1. Mg3Zr2O7 (Cmc2_1, #36): SevenNet-0 (machine-learned potential) incompressibility 136 GPa
2. NbWTa2S3Te3Se2 (P3m1, #156), (0001) plane strained biaxially by -2%: r2SCAN (remark: doubtful: it includes the strain energy of another functional's geometry) E_strain 4.810 meV atom⁻¹